orthorhombic Pca2_1 HfO₂:Ca (3.12% of cation sites) with compensating vacancies on 1.56% and additional uncompensated vacancies on 3.12% of the O sites, stress-free, single Hf₃₁CaO₆₁ special quasirandom structure, collective polarization reversal through the Pbcm intermediate with oxygen crossing the cation planes by PBEsol (remark: the same calculation in r2SCAN+rVV10 missed its lab check; real films switch at far lower fields) => intrinsic coercive field from the path's steepest slope (forward) 18.5 MV/cm, intrinsic coercive field from the path's steepest slope (backward) 17.5 MV/cm
Pca2₁ Hf₀.₅Zr₀.₅O₂ with La on 12.5% and W on 6.25% of the cation sites, stress-free, single Hf₁₃Zr₁₃La₄W₂O₆₄ special quasirandom structure, collective polarization reversal through the Pbcm intermediate with oxygen crossing the cation planes by PBEsol (remark: the same calculation in r2SCAN+rVV10 missed its lab check; real films switch at far lower fields) => intrinsic coercive field from the path's steepest slope (forward) 16.4 MV/cm, intrinsic coercive field from the path's steepest slope (backward) 20.7 MV/cm
polar orthorhombic (Pca21) Hf₀.₇₅Zr₀.₂₅O₂ with Ca on 3.12% of the cation sites and compensating vacancies on 1.56% of the O sites, stress-free, single Hf₂₃Zr₈CaO₆₃ special quasirandom structure, collective polarization reversal through the nonpolar tetragonal intermediate by PBEsol (remark: the same calculation in r2SCAN+rVV10 missed its lab check; real films switch at far lower fields) => intrinsic coercive field from the path's steepest slope (forward) 12.1 MV/cm, intrinsic coercive field from the path's steepest slope (backward) 10.7 MV/cm
Be/Ti co-substituted wurtzite AlN with cation-site fractions of 16.7% Be and 16.7% Ti, cell relaxed to zero stress, single Al₃₂Be₈Ti₈N₄₈ SQS, all units switched together via the layered hexagonal phase by r2SCAN (remark: the same calculation in r2SCAN+rVV10 missed its lab check; real films switch at far lower fields) => intrinsic coercive field from the path's steepest slope (forward) 17.6 MV/cm, intrinsic coercive field from the path's steepest slope (backward) 17.5 MV/cm
Pca2₁ HfO₂ with La on 6.25% and V on 6.25% of the cation sites, stress-free, single Hf₂₈La₂V₂O₆₄ special quasirandom structure, collective polarization reversal through the Pbcm intermediate with oxygen crossing the cation planes by LDA (remark: the same calculation in r2SCAN+rVV10 missed its lab check; real films switch at far lower fields) => intrinsic coercive field from the path's steepest slope (forward) 15.6 MV/cm, intrinsic coercive field from the path's steepest slope (backward) 12.8 MV/cm
polar orthorhombic (Pca21) ZrO₂ with Er on 6.25% of the cation sites and compensating vacancies on 1.56% of the O sites, biaxially strained (-2%) (001) film, single Zr₃₀Er₂O₆₃ SQS, coherent polarization reversal, O-crossing path through Pbcm (cation planes traversed) by r2SCAN+rVV10 (remark: this method missed its lab check; real films switch at far lower fields) => intrinsic coercive field from the path's steepest slope (forward) 17.2 MV/cm, intrinsic coercive field from the path's steepest slope (backward) 15.3 MV/cm
cation-deficient wurtzite ZnO with 2.08% of cation sites vacant to compensate Zr on 2.08% of cation sites, cell relaxed to zero stress, single Zn₄₆ZrO₄₈ SQS, all units switched together via the layered hexagonal phase by LDA (remark: the same calculation in r2SCAN+rVV10 missed its lab check; real films switch at far lower fields) => intrinsic coercive field from the path's steepest slope (forward) 15.9 MV/cm, intrinsic coercive field from the path's steepest slope (backward) 16.7 MV/cm
polar orthorhombic (Pca21) ZrO2 with Sr on 6.25% of the cation sites and W on 6.25% of the cation sites, stress-free, one quasi-random Zr28Sr2W2O64 cell, uniform polarization reversal with the polar and spacer layers swapping roles by r2SCAN (remark: the same calculation in r2SCAN+rVV10 missed its lab check; real films switch at far lower fields) => intrinsic coercive field from the path's steepest slope (forward) 4.5 MV/cm, intrinsic coercive field from the path's steepest slope (backward) 6.6 MV/cm